Calculated properties

We ran r²SCAN on Si$_{3}$C (space group #166) and found that its density of states within about 0.4 eV of the Fermi energy is 0.135 states/eV per atom.
When ordered Co$_{2}$Si$_{0.75}$Ge$_{0.25}$ (space group #6) is calculated with PBE, the density of states within about 0.4 eV of the Fermi energy is 0.984 states/eV per atom, the spin polarisation of the electronic states near the Fermi level is -13.15 % and the maximum site-projected spin moment is 0.554 μB.
We ran PBEsol on an Y$_{\mathrm{In}}$ (q = 0) center in Y$_{3}$InP$_{4}$ (space group #221) (32 atoms/cell) and found that its density of states within about 0.4 eV of the Fermi energy is 0.168 states/eV per atom.
When CrMoN$_{2}$ (space group #194) is calculated with PBE (remark: doubtful), the density of states within about 0.4 eV of the Fermi energy is 0.643 states/eV per atom.